Simulation summary

We ran r2SCAN-D4//ωB97X-D3(BJ) on the ligand-exchange pathway from MoO₂I₂ + AlCl₃ to MoO₂ClI + AlCl₂I in the gas phase (remark: not checked against measurements) and found that its enthalpy of reaction at 298 K is 12.6 kJ mol⁻¹.
When an isolated system of one neutral palladium atom and one neutral lutetium atom (vs. Ecm, classical scattering on the repulsive part of V(r), lowest state found) is calculated with scalar-relativistic CCSD(T) (remark: not checked against measurements), the cross section for momentum transfer at an energy of 100 eV is 4.79 Å² and the cross section for momentum transfer at an energy of 300 eV is 3.20 Å².
We ran rev-vdW-DF2 with HSE06 band edges on cerium on the silicon site (Ce_{Si}) in quartz (silica) [P3₂21, no. 154] (chemical potentials referenced to the elemental phases) (remark: not converged with the cell's size; not checked against measurements) and found that its defect formation energy with EF halfway between the VBM and CBM is 0.40 eV and its favoured charge state with the Fermi energy at the middle of the band gap is 0.00 e.
We ran ωB97X-D3(BJ) on gaseous BiH3⁻ (doublet, anion of: bismuth trihydride) (remark: the ion is at best metastable) and found that its min. Bi-H distance (centre to ligand) is 1.786 angstrom, its longest Bi–H distance from the central atom to a ligand is 1.989 angstrom, its minimum H-Bi-H angle is 86 deg and its largest H–Bi–H bond angle is 132 deg.
When SiH₃O⁺(g) dissociating from its rearranged geometry to SiH₃⁺(g) and O(g) (parent molecule: siloxy radical) is calculated with ωB97M-V//ωB97X-D3(BJ) (remark: not checked against measurements), the dissociation energy at 0 K is 6.50 eV.
We ran DD-r2SCAN on the complex formed by nitrogen on the oxygen site and a hydrogen interstitial (N_{O}–Hᵢ) in monoclinic hafnium oxide (O sublattice position coordinated by 3 Hf atoms, mean separation 2.08 Å, total spin magnetization 1 μB (charge state +3), 0 μB (charge state +2), metastable state of the +3 defect) (remark: it has rearranged away from the named sites; one charge is never the lowest (negative U); the pair isn't bound at some charges; the host itself traps this carrier about as well) and found that its trap level Et − Ev (2+/3+) is 0.95 eV and its trap depth Ec − Et (2+/3+) is 5.63 eV.
When the reaction RuO3(OH)* + H* → RuO3* + H2O* on Ru(10-11) is calculated with rev-vdW-DF2 (remark: the saddle is only one stage's, and another may be higher; the barrier may be far too high, as the path may not begin at the reactant's lowest pose; the path may not begin at the reactant's pose; DFT didn't follow the whole path), the d(Ru–O) at the transition state for the bond being cleaved is 1.99 angstrom, the forming O-H bond distance at the TS is 1.49 angstrom, the magnitude of the imaginary vibrational wavenumber at the saddle point, slab kept rigid is 803 cm^-1, the net QTAIM charge on the adsorbate in the transition state is -1.84 e and the E_ZPE(TS) − E_ZPE(IS) is -0.08 eV.
When a Cl atom (bonded to Ti of the surface) of the adsorbed product of the step HfCl4 → HfCl3* + Cl* on bare rutile-phase TiO₂ (110) substrate (at a coverage of 0.87/nm²) is calculated with r2SCAN ΔSCF on r2SCAN+rVV10 geometries (remark: not checked against measurements; the product may have lower forms), the chemical shift ΔEb of the chlorine 2p3/2 binding energy relative to chlorine bonded to hafnium in HfCl₄ vapour is -2.21 eV, the initial-state contribution to the Cl 2p3/2 core-level shift relative to Cl bonded to Hf in gas-phase HfCl₄ is -0.42 eV and the Cl 2p3/2 core-level shift minus its initial-state part, relative to Cl bonded to Hf in gas-phase HfCl₄ is -1.79 eV.
When gaseous Ta(SH)2 (name: bis(sulfanyl)tantalum) is calculated with ωB97X-D3(BJ) (remark: a ground state's spin is unsure), the centre-to-ligand Ta–S distance is 2.303 angstrom and the S–Ta–S interatomic angle is 145 deg.
We ran ωB97X-D3(BJ) on the ligand-exchange pathway from ZrF₄ + AlCl₃ to ZrClF₃ + AlCl₂F in the gas phase and found that its ΔS_rxn at 298 K and 1 bar is 20.3 J/(mol K) and its change in zero-point energy on reaction is 0.5 kJ mol⁻¹.
We ran rev-vdW-DF2 on CH₃CH₂CHC* → CH₃CHCHC* + H* on the Al-terminated RuAl(100) surface (remark: not checked against measurements) and found that its ΔrE for separately adsorbed species is -0.05 eV.
When an H interstitial near where pseudomorphic Al₀.₂₅Ga₀.₇₅N meets the (0001) face of GaN (2.5 Å into the Al0.25Ga0.75N from interface 1, the Ga face, (0001), of GaN against Al0.25Ga0.75N, bonded to 1 Ga + 1 N at charge +1, bonded to 1 Al + 2 Ga at charge -1) is calculated with DFT-HSE06 (remark: one site in one model; one charge is only metastable; its depth differs with its charge; this method missed its lab check; includes rebonding), the vertical trap level above EV of GaN, charge state 0 → +1 is 0.07 eV, the Franck-Condon relaxation energy in charge state +1 after the vertical transition from 0 is 3.55 eV and the offset ΔQ of the potential energy minima in the configuration coordinate diagram, +1/0 is 7.3 amu^½ Å.
We ran LAK on r2SCAN geometries on interstitial H (charge 0; as H on metal; nearest metals Zn at 1.7 Å, In at 1.9 Å, Ga at 2.8 Å, Zn at 2.8 Å and In at 2.9 Å) in amorphous InGaZnO4 (remark: not checked against measurements; a learned potential made the glass; the structure isn't a minimum in HSE06; this form is never the stable one in HSE06) and found that its RMS field spread σB of the whole In, Ga and H EPR hyperfine pattern about its center of gravity is 14.0 mT, its rms EPR linewidth ΔB_rms (whole pattern, In, Ga and H hyperfine structure, top-contributing nucleus left out) is 9.6 mT and its effective fraction of the ~170-atom cell over which the spin is delocalised (participation ratio) is 0.070.
We ran optB88-vdW//r2SCAN+rVV10 on the reaction Hf(NMe2)4 → C8H23HfN4* + H* (by C-H scission; Hf(NMe2)4 = tetrakis(dimethylamido)hafnium) at a full inhibitor layer of aniline (bound by aniline → C6H6N* + ½ H2; 2.0 per nm²) on clean W(110) (cell footprint 1.48 nm²) (remark: not checked against measurements) and found that its ETS − E(separated reactants) is -0.45 eV, its transition-state destabilization by the inhibitor (positive if raised), inhibited minus uninhibited surface at their respective best sites is 2.47 eV and its reaction energy from the separated reactants to the adsorbed products is -1.29 eV.
When the gas-phase ion-pair formation e⁻ + n-C3F7OCH3 → CF3CF2CF2OCH2⁺ + H⁻ + e⁻ (parent molecule: heptafluoropropyl methyl ether) is calculated with r2SCAN-D4//ωB97X-D3(BJ) (remark: not checked against measurements), the 0 K thermochemical limit for the reaction is 11.54 eV.
When the band of the symmetric Mo-O stretch of O bonded to Mo (one mode per cell) at the reacting site after the step Si-H* + MoO2Cl2 → Si-MoO2Cl* + HCl on H-terminated Si(100)-(2×1) (one H per dimer atom) (cell covering 1.2 square nanometres) is calculated with rev-vdW-DF2 (remark: the product may have lower forms), the harmonic frequency is 975 cm^-1.
When the gas-phase reaction BF3 → BF2 + F is calculated with PBE0-D3(BJ), the B-F bond distance to the departing ligand in the reactant complex is 1.311 angstrom, the overall Wiberg-Mayer bond order between the leaving ligand and the rest of the complex is 0.97, the relaxed force constant of the dissociating bond is 722 N/m, the Q_Bader(L), L = leaving ligand, reactant geometry is -0.83 e and the electronic dissociation energy to unrelaxed fragments is 701 kJ mol⁻¹.
We ran B2GP-PLYP-D3(BJ)//ωB97X-D3(BJ) on the gas-phase dissociation AsMe2(NHMe) → AsMe(NHMe) + CH3 (remark: not checked against measurements) and found that its BDE at 0 K is 2.52 eV.
We ran PBEsol on r2SCAN+rVV10 geometries on a shorted capacitor of wurtzite AlN (0001) between SrO-ended SrNbO3(001) electrodes (8 cation planes thick, cubic perovskite SrNbO3 strained to fit the film, abrupt single-domain model) (remark: the same calculation in HSE06 missed its lab check; the electrode is strained by up to 5.7%; an electrode reconstructed; sensitive to spin) and found that its electron SBH at the interface on the tail side of the polarization vector is 3.31 eV, its electron barrier height for polarization directed toward the interface is 0.45 eV, its Schottky barrier for holes ΦBp (P away from the contact) is 0.81 eV and its hole injection barrier at the electrode to which the polarization points is 3.66 eV.
When the reaction Ni* + 2 Cl* + 2 H(Me2amd)(g) → Ni vacancy + Ni(Me2amd)2(g) + 2 HCl(g) (Me2amd = N,N'-dimethylacetamidinate) at a top Ni atom (originally bonded to 5 Cl) on NiCl2(10-14) (1.44 nm² cell) is calculated with r2SCAN+rVV10 (remark: this method missed its lab check on which materials etch), the overall ΔE per removed atom is 3.74 eV.
When fluorine substituting for oxygen in amorphous gallium zinc oxide with Ga:Zn = 2:1 (at an O site with original Ga–O bond lengths of 1.87, 1.90 and 1.94 Å) is calculated with HSE06 (relaxed in HSE06) (remark: a learned potential made the glass; not checked against measurements; one site in one model), the trap depth Ec − Et (-/+) is 0.16 eV.
We ran PBE0-D3(BJ)//ωB97X-D3(BJ) on the gas-phase electron–MoO₂Cl(NH₂) collision process yielding the MoOCl(NH₂)⁺ fragment ion, a neutral O atom and 2 free electrons (remark: not checked against measurements) and found that its 0 K thermochemical limit for the reaction is 14.32 eV.
We ran rev-vdW-DF2 on Sn on Se's site in free-standing monolayer SnSe (puckered) (remark: such values missed their lab check) and found that its trap level Et − Ev (-/0) is 0.75 eV, its trap depth Ec − Et (-/0) is 0.27 eV, its vacuum-referenced (0/-1) charge transition level is -3.79 eV, its trap level Et − Ev (2-/-) is 0.81 eV, its trap depth Ec − Et (2-/-) is 0.20 eV and its vacuum-referenced (-1/-2) charge transition level is -3.72 eV.
We ran DFT-r2SCAN on wurtzite GaN doped with 16.7% B on the cation sites (single-domain (0001) epitaxial film, -2% biaxial strain, alloy modeled by one Ga₄₀B₈N₄₈ SQS) (remark: not checked against measurements) and found that its elastic stiffness constant C11 is 447 GPa, its elastic stiffness constant C12 is 173 GPa, its elastic stiffness constant C13 is 108 GPa, its elastic stiffness constant C33 is 441 GPa and its elastic stiffness constant C44 is 107 GPa.
We ran optB88-vdW//rev-vdW-DF2 on an adlayer of NH3 on Al-terminated γ-TiAl(110) (1.37 nm² cell) (remark: not checked against measurements; the program warned about an electronic state) and found that its mean adsorption energy per adsorbate at 6.6 per nm² (negative values mean binding) is -0.46 eV.
When the initial uptake of MoCl5 after the inhibitor butanal (100 Pa; a full layer wherever it stays) on clean Mo(110) vs. AlN(0001) with 75% of the top-layer Al atoms capped by NH₂ and the other 25% by NH₃ (at 10 Pa precursor) is calculated with transition-state theory on optB88-vdW//r2SCAN+rVV10 (no better than guessing on published processes) (remark: r2SCAN+rVV10 missed its lab check on sticking probabilities; first steps on ideal surfaces, not a film's selectivity; the limits are for a further step that takes 1 s or no time; this approach missed its lab check on selectivity; uptake on AlN is rough; uptake on Mo(110) is rough), the lower limit of log10 of the uptake-rate ratio Mo(110)/AlN at 250 °C is -0.1, the lower limit of log10 of the uptake-rate ratio Mo(110)/AlN at 400 °C is -3.0, the lower limit of log10 of the uptake-rate ratio Mo(110)/AlN at 550 °C is -4.9, the orders of magnitude by which uptake on Mo(110) is faster than on AlN at 250 °C, upper limit is 2.9, the orders of magnitude by which uptake on Mo(110) is faster than on AlN at 400 °C, upper limit is 1.4 and the orders of magnitude by which uptake on Mo(110) is faster than on AlN at 550 °C, upper limit is 1.2.
We ran ωB97X-D3(BJ) on gaseous TaCl3(OiPr)⁻ (singlet, anion of: trichloro(isopropoxo)tantalum) and found that its ZPE correction is 2.770 eV.
When the gas-phase dissociative ionization e⁻ + P(OEt) → P + OEt⁺ (rearranged) + 2 e⁻ is calculated with B2GP-PLYP-D3(BJ)//ωB97X-D3(BJ) (remark: not checked against measurements), the 0 K thermochemical limit for the reaction is 9.57 eV.
When the gas-phase dissociative electron attachment e⁻ + Al(SiCl3)Cl2 → Al(SiCl3)Cl + Cl⁻ is calculated with CCSD(T)//ωB97X-D3(BJ) (remark: not checked against measurements), the 0 K thermochemical limit for the reaction is 1.43 eV.
When solid In(C11H24N3)3 (C11H24N3 has SMILES CCN(CC)C(=NC(C)C)[N-]C(C)C) (crystal of discrete molecules packed in C2/c, 2 f.u. in the primitive cell) is calculated with PBE0-D4//rev-vdW-DF2 (remark: the same calculation in rev-vdW-DF2 missed its lab check on differences between like compounds), the ΔE_sub (static, no vibrations) is 131.3 kJ mol⁻¹, the estimated sublimation enthalpy ΔH_sub at 298 K (static ΔE_sub − 2RT) is 126.3 kJ mol⁻¹ and the D4 vdW part of the vibrationless sublimation energy is 165.0 kJ mol⁻¹.
When the gas-phase reaction Zr(NCO)(OMe)3 → Zr(OMe)3 + NCO is calculated with r2SCAN-D4//PBE0-D3(BJ) (remark: not checked against measurements), the BDE_298 is 492.7 kJ mol⁻¹.
We ran r2SCAN+rVV10 with PBEsol's Born charges and ε∞ on a rutile cell of 12 TiO₂ formula units in which 2 Mg and 4 Ta occupy Ti sites (lowest arrangement found, stress-free, space group Cmmm, the ideal rutile cell's axes a ≤ b, single domain at 0 K and fixed strain) (remark: this method missed its lab check; undoped rutile TiO2 comes out much too soft) and found that its static relative permittivity εr (lowest principal value) is 101, its middle principal value of the diagonalised static permittivity tensor is 104 and its static dielectric constant κ along the highest-permittivity principal axis is 145.